Computed values

r2SCAN meta-GGA predicts that SrIrSi (space group P2_13, no. 198) has a calculated bandgap of 0.00 eV.
r²SCAN+SOC predicts that the (110) orthorhombic PdSi surface (4.4 Å thick film) (remark: doubtful) has an electronic density of states near the Fermi level (within about 0.2 eV) of 0.372 states/eV per atom.
rVV10 predicts that magnesium substituting for silicon in orthorhombic SiS2 (on 1 of 12 sublattice sites) has an energy of substitution of 1.41 eV.
DFT (PBEsol) predicts that neutral antisite copper on the silver sublattice (next to 6 Ag and 6 Cu) in Ag5Cu4 (space group P31m, no. 157) (27-atom supercell, Ag-rich conditions) has a ΔE_f of -0.14 eV.
r²SCAN+D3(BJ) gives the (010) MgY2HfO6 surface (space group P2_1/c, no. 14) (11.3 Å thick film) an E_surf of 1.74 J/m^2.
r2SCAN meta-GGA predicts that Mg4La3Sc (space group P4/mmm, no. 123) has an electronic density of states near the Fermi level (within about 0.4 eV) of 1.019 states/eV per atom.
DFT-LDA predicts that Cu2TeBr6 (space group R-3, no. 148) has an average electron effective mass of 0.55 m₀.
r2SCAN meta-GGA gives a neutral S vacancy (6-fold site) in AgInS2 (space group R3m) (28-atom cell) an average outward displacement of the defect's nearest neighbors of -0.293 Å and a maximum atomic displacement in the host lattice of 0.719 Å.
r²SCAN+SOC predicts that Gd2AgZn (space group P4/mmm, no. 123) has an electronic density of states near the Fermi level (within about 0.2 eV) of 0.704 states/eV per atom, a max. atomic spin moment m_s of 6.933 μB and a magnitude of the largest atomic orbital magnetic moment of 0.014 μB.
DFT (PBEsol) gives a (110) surface slab of TaNbCrRu (film thickness ~11 Å) a WF of 4.64 eV.
DFT-LDA gives silicon substituting for germanium (site 4 of 4) in SnGe (space group Cm, no. 8) (on 1 of 16 sublattice sites) an electronic density of states near the Fermi level (within about 0.4 eV) of 0.117 states/eV per atom.
r²SCAN0 predicts that cadmium substituting for scandium in KScTi2O6 (space group C2/c, no. 15) (on 1 of 4 sublattice sites) has a calculated maximum bandgap in the neighbourhood of the Fermi energy of 4.489 eV, a calculated HOMO-LUMO energy gap ΔE_HL of 0.963 eV, a total spin moment m_s of the cell of 1 μB and a max. atomic spin moment m_s of 0.329 μB.
BLYP gives the (110) Zr2Ti2CrN5 surface (space group I4/mmm, no. 139) (4.4 Å thick film) (remark: doubtful: it includes the strain energy of another functional's geometry) an E_surf of 0.94 J/m^2.
HSE06 hybrid DFT gives N substituting for O (site 2 of 7) in BaCdP2O7 (space group P-1) (1 in 28) a lattice constant a of 5.701 Å, a unit-cell parameter b of 7.126 Å, a lattice parameter c of 7.716 Å, a mean separation between the doped site and its nearest neighbour (NN) of 1.642 Å and a ΔV/V (per-atom volumes) of 0.985 %.
r²SCAN+SOC gives the (11-20) BaAg2 surface (space group P6/mmm, no. 191) (7.2 Å thick film) a WF of 2.93 eV.
PBEsol0 predicts that Zr3S4Se2 (space group P-3m1, no. 164) has a calculated maximum bandgap in the neighbourhood of the Fermi energy of 1.879 eV and a calculated HOMO-LUMO energy gap ΔE_HL of 1.879 eV.
HSEsol predicts that the (010) surface of Ga2S3 (space group Cm) (5.5 Å film) has a calculated minimum direct band gap of 2.266 eV. In experiments on bulk Ga2S3 (Cc), the band gap is 2.8 eV.
HSE06 hybrid DFT predicts that the (100) Ni2CuIn surface (space group I-4m2, no. 119) (7.5 Å thick film) (remark: doubtful) has an electronic density of states near the Fermi level (within about 0.2 eV) of 0.458 states/eV per atom.
HSE06 hybrid DFT predicts that the (110) surface of Na2LiRhH6 (space group Fm-3m) (7.6 Å film) has an E_surf of 0.54 J/m^2.
HSE06 hybrid DFT gives the (010) Y3Ni2Si2 surface (space group Immm, no. 71) (10.1 Å thick film) an electronic density of states near the Fermi level (within about 0.2 eV) of 0.637 states/eV per atom.
MACE-MPA-0 (machine-learned potential) predicts that Sc4RhInGa2 (space group R-3m) has a Voigt–Reuss–Hill shear modulus of 32.39 GPa, an isotropic Young's modulus in the Voigt–Reuss–Hill (VRH) scheme of 84.86 GPa, a C11 of 125.9 GPa, a C12 of 55.98 GPa, a C13 of 42.37 GPa and a C33 of 137.1 GPa.
HSE06 hybrid DFT gives a (101) surface slab of Ag6Al (roughly 9 Å in thickness, a {771} face of the cubic parent, outermost silver substituted with zinc) a WF of 4.04 eV.
HSE06+D3(BJ) gives aluminum substituting for zinc in Mg2SnZnO4 (space group Pmm2, no. 25) (on 1 of 4 sublattice sites) (remark: doubtful: it includes the strain energy of another functional's geometry) an energy of substitution of -1.84 eV.
MS-B86bl gives Y5Sn3 (space group I4/mcm, no. 140) an electronic density of states near the Fermi level (within about 0.4 eV) of 0.983 states/eV per atom.